First-principles data

Crystal	Space group	System	Theory	Result
CH3F2NOS	P-1	+2% biaxial strain in the (100) plane	r2SCAN+D4	energy relative to the unstrained structure 0.438 meV per atom; average of the two in-plane principal stresses (tension taken as positive) 0.300 GPa
Ba2CuNi3P8	P-4m2	-3.6% uniaxial strain along [110]	r²SCAN	DOS near EF (about ±0.4 eV) 0.318 states/eV per atom; energy relative to the unstrained structure 8.895 meV per atom; uniaxial stress (tension positive) -4.498 GPa
BePb4S4Te	I4/m	-	r²SCAN	hole conductivity effective mass (directional harmonic mean) 0.443 m_0
Ni5Sn	C2/m	spins ferromagnetic	PBEsol	enthalpy of formation -0.12 eV per atom